Calculated properties

| crystal | symmetry | functional | shear modulus G [GPa] | E-modulus [GPa] |
|---|---|---|---|---|
| Cd3IrO6 | R3, no. 146 | DFT (r2SCAN) | 42 | 114 |
| SiAs4O12 | Cmmm, no. 65 | DFT (r2SCAN) | 113.9 | 287 |